DFT results

Q: What does DFT (PBE) give for the (001) SrRu₂As₂ surface in #139?
A: The specific surface energy is 0.64 J/m^2.